Computed values

Task: estimate the HISS result for As on Si's site in beta-Si3N4 (space group P63/m) (net spin 1 μB at charge -4 and 0 μB at charge -5) (remark: it has rearranged away from the named sites; one charge is never the lowest (negative U); an unsure charge correction; the carrier changes its orbital on the way; such barriers missed their lab check, and real ones can be far lower).
Answer: classical barrier to electron trapping by the defect in charge state -4, from configuration-coordinate curves 0.13 eV and activation barrier for capture of an electron at charge -4, Marcus model 0.07 eV

Task: estimate the r2SCAN meta-GGA result for Ru substituting for Al in α-Al$_{2}$O$_{3}$ (space group R$\bar{3}$c) (net spin moment: 2 μB for charge -3, 1 μB for charge -4, metastable defect configuration for charge -3) (remark: one charge is never the lowest (negative U); an unsure charge correction; one vibration describes it poorly; such barriers missed their lab check, and real ones can be far lower).
Answer: classical barrier to electron trapping by the defect in charge state -3, from configuration-coordinate curves 1.66 eV

Q: What does r2SCAN meta-GGA give for a Fe interstitial defect complexed with a H interstitial defect in diamond cubic Si (space group Fd$\bar{3}$m) (net spin moment: 2 μB for charge +1, 3 μB for charge 0, metastable defect configuration for charge 0) (remark: one vibration describes it poorly; from an extrapolated curve; such barriers missed their lab check, and real ones can be far lower)?
A: The classical barrier to electron trapping by the defect in charge state +1, from configuration-coordinate curves is 0.02 eV and the E$_{b}$,p (classical, CC diagram, q = 0 before capture) is 0.01 eV.

Q: What does r2SCAN meta-GGA give for C substituting for O in m-HfO$_{2}$ (O site in a shell of 4 Hf, mean radius 2.20 Å, charge states 0 and -1 with net moments of 0 μB and 1 μB respectively) (remark: one charge is never the lowest (negative U); the spin is unsure; a lower electronic state was found; the carrier changes its orbital on the way; one vibration describes it poorly; the host also self-traps holes; from an extrapolated curve; such barriers missed their lab check, and real ones can be far lower)?
A: The E$_{b}$,p (classical, CC diagram, q = -1 before capture) is 0.01 eV.